Simulation summary

free-standing (001) slab of polar orthorhombic (Pca21) Hf0.5Zr0.5O2 with 6 cation layers, alternating hafnium and zirconium planes, polar c axis, 1 H2O taken up for every 26 Å² of each face, faces designated by the polarization as cut | r2SCAN on r2SCAN+rVV10 geometries (remark: not checked against measurements; the film left that phase as it relaxed, and what it became depends on the search) | excess energy per surface area (mean of both faces, relative to the crystal and free H2O at 0 K) 0.447 J/m² | energy relative to the bulk monoclinic (P21/c) phase and free H2O at 0 K 178.4 meV per cation
free-standing (101) slab of polar orthorhombic (Pca21) ZrO2 with 8 cation layers, polar axis along c, 5 H2O adsorbed on each surface per 37 Å² cell | r2SCAN+rVV10 (remark: not checked against measurements; includes the effect of the field from its faces' net charge; it may have no barrier to the lower form; only metastable) | excess energy per surface area (mean of both faces, relative to the crystal and free H2O at 0 K) -0.669 J/m² | energy relative to the bulk monoclinic (P21/c) phase and free H2O at 0 K -158.7 meV per cation | energy above the lowest structure found for this film 12 meV per cation
free-standing (101) slab of polar orthorhombic (Pca21) HfO2 with 8 cation layers, polar axis along c, 1 HF adsorbed on each surface per 36 Å² cell | HSE06 on r2SCAN+rVV10 geometries (remark: not checked against measurements; includes the effect of the field from its faces' net charge; it may have no barrier to the lower form; only metastable) | excess energy per surface area (mean of both faces, relative to the crystal and free HF at 0 K) 0.646 J/m² | energy relative to the bulk monoclinic (P21/c) phase and free HF at 0 K 256.0 meV per cation
6-cation-layer free-standing (0001) slab of hexagonal wurtzite GaN (P63mc), (2×2) surface cell of 35 Å², F⁻ added to the positive face and H⁺ to the negative face, 4 of each | r2SCAN+rVV10 (remark: not checked against measurements; the relaxation didn't fully converge; unsure, as the film's gap is nearly or fully closed in r2SCAN+rVV10; includes the effect of the field from its faces' net charge) | excess energy per surface area (mean of both faces, relative to the crystal and free HF at 0 K) 0.309 J/m² | energy relative to the bulk wurtzite (P63mc) phase and free HF at 0 K 56.4 meV per cation | energy change from the bare film (per pair of charges put on the faces, taking up HF, negative if favorable) -3.506 eV